DFT results

RaCu$_{2}$GeS$_{4}$ in P3$_{1}$21, trigonal by a calculation of effective masses (r2SCAN on HSE06's structure, without spin-orbit coupling) => magnitude of the exchange splitting of the conduction band edge 0.00 eV, energy separation to the next conduction band at the CBM 0.85 eV, minimum splitting between the top two valence bands near the VBM 0.00 eV, smallest principal effective mass of holes 1.01 m0, hole effective mass in the heaviest direction 7.40 m0, splitting between the spin-up and spin-down valence band maxima 0.00 eV
MgHg2Cd2Se5 in I-4m2 by HSE => calculated direct band gap 0.97 eV, calculated E$_{g}$ (with SOC) 0.86 eV
thallium pentaphosphide in Pmc2$_{1}$, orthorhombic by DD-r2SCANH with spin-orbit coupling => calculated VBM–CBM gap 1.78 eV
stannite-type CuZn$_{2}$InS$_{4}$ by a search for surface states (r2SCAN+rVV10) (remark: may differ on a face or cut of like energy) => calculated in-gap extent of unoccupied surface states below the bulk CBM 0.00 eV, calculated energy by which filled surface states extend into the bandgap 0.15 eV, calculated combined extension of occupied and unoccupied surface states into the gap 0.15 eV
Sr$_{2}$Ag$_{3}$Sn in Pmc2$_{1}$, orthorhombic by r²SCAN => magnetic moment 0.00 μB per atom
barium ferroniobate in Fm$\bar{3}$m, cubic by r2SCANh => calculated VBM–CBM gap 2.96 eV
Rh2HfSn in I4/mmm, (112) surface by RPBE => hydrogen adsorption energy calculated with the RPBE functional -0.36 eV, sulfur adsorption energy calculated with the RPBE functional -1.415 eV, hydrogen adsorption energy minus sulfur adsorption energy calculated with the RPBE functional 1.05 eV
Na$_{2}$Sn$_{4}$O$_{9}$ in P$\bar{3}$c1, trigonal by r²SCAN => K$_{0}$ 133 GPa
dipotassium pentafluoroaluminate in P4/mmm, tetragonal by HSE => calculated VBM–CBM gap 8.66 eV
CaTlBi2 in P4/mmm by r²SCAN => K$_{0}$ 41 GPa
Ca$_{3}$Bi$_{2}$Sb in P6$_{3}$/mcm, hexagonal by r2SCAN+rVV10 => calculated VBM–CBM gap 0.00 eV
ordered Sc$_{0.25}$Al$_{0.75}$N in Cm, monoclinic, C in an interstitial position ($\mathrm{C_{i}}$) by the study of a defect (r2SCAN, against HSE06's band edges) => defect formation energy for a midgap Fermi level, minimized over the allowed atomic chemical potentials 4.54 eV, energy to form the interstitial from its elemental reservoir at a mid-gap Fermi level 4.54 eV
LiZnGe in P$\bar{6}$m2, hexagonal by r2SCAN+rVV10 => K$_{0}$ 61 GPa
Sr$_{4}$In$_{2}$N in I4$_{1}$/amd, tetragonal, (103) surface by r²SCAN => surface formation energy 0.64 J m⁻²
AgZn$_{2}$AlSe$_{4}$ in I$\bar{4}$2m, tetragonal by a fit to the RPA's screening (on r2SCAN's bands) => screening parameter μ 1.21 Å⁻¹
CaIn$_{2}$Se$_{4}$ in Fddd, orthorhombic, (100) surface by r2SCAN+rVV10 => surface formation energy 0.47 J m⁻²
chalcopyrite AgAlSe2 in I-42d, interstitial Ag by a hydrogen-like model (on r2SCAN's band mass) (remark: a hydrogen-like estimate) => DD-RSH-CAM donor transition level below the conduction band minimum 0.03 eV, DD-RSH-CAM depth of the defect's deepest level from the nearer band edge 0.03 eV
tetraboron carbide in Cm, monoclinic, Re substituting for C ($\mathrm{Re_{C}}$) by the study of a defect (r2SCAN, against HSE06's band edges) => defect formation energy for a midgap Fermi level, minimized over the allowed atomic chemical potentials 7.23 eV
LaPd$_{2}$Ga in Pnma, orthorhombic, (201) surface by r²SCAN => surface formation energy 1.13 J m⁻²
LaAc$_{4}$Pt$_{4}$ in C2/m, monoclinic, (201) surface by r²SCAN => work function 2.79 eV
Hf$_{2}$CN in R$\bar{3}$m, rhombohedral, (01$\bar{1}$8) surface by r²SCAN => work function 2.63 eV
TiNb$_{3}$O$_{6}$ in R$\bar{3}$, rhombohedral by r²SCAN => crystal elongation from the Wulff construction 1.483, flatness of the equilibrium crystal habit 1, largest {hkl} Wulff area fraction 99 %, weighted surface energy of the Wulff shape 0.92 J m⁻², formation energy ΔE$_{f}$ for a 5 nm crystallite -2.674 eV atom⁻¹
Ca$_{2}$HfO$_{4}$ in Pbca, orthorhombic, neutral Ca vacancy ($\mathrm{V_{Ca}}$), Ca-rich by r²SCAN => ΔE$_{f}$ 9.33 eV
Ge2As2Te5 in P-3m1 by HSE => calculated direct band gap 0.59 eV
Y$_{3}$Rh$_{3}$Ga$_{8}$ in Immm, orthorhombic, (123) surface by r²SCAN => surface formation energy 1.33 J m⁻²
quadruple perovskite TmCu3Mn4O12 in Im-3 by r²SCAN => K$_{0}$ 234 GPa
CdI2-type hafnium(IV) telluride by r2SCAN+rVV10 => E$_{exfol}$ 19.6 meV/Å^2, non-dispersion part of the exfoliation energy 5.03 meV/Å^2
Zr$_{2}$Ta$_{3}$Ge$_{4}$ in Pnma, orthorhombic by r²SCAN => atomic volume 17.4 Å^3/atom
TbTiO$_{3}$ in Pnma, orthorhombic by r²SCAN (remark: 4f moments left out) => largest atomic magnetic moment 0.65 μ_B, saturation magnetic polarisation J$_{s}$ 0.20 T, energy of the lowest non-ferromagnetic order relative to the ferromagnetic state 9.7 meV per magnetic atom; vs experiment: TbTiO3 (phase not stated): ordered moment = 8.1 μB (powder, for Tb, 10 K, canted, 36 deg from [100], neutron diffraction)
K$_{2}$AuGa in R3m, rhombohedral by r2SCAN+rVV10 => shear modulus 3 GPa, Young's modulus E 8 GPa
Mo2O3 in R-3c by r2SCAN+U+rVV10 => formation enthalpy -1.95 eV atom⁻¹
sulvanite-type copper vanadium selenide by r²SCAN => atomic volume 21.7 Å^3/atom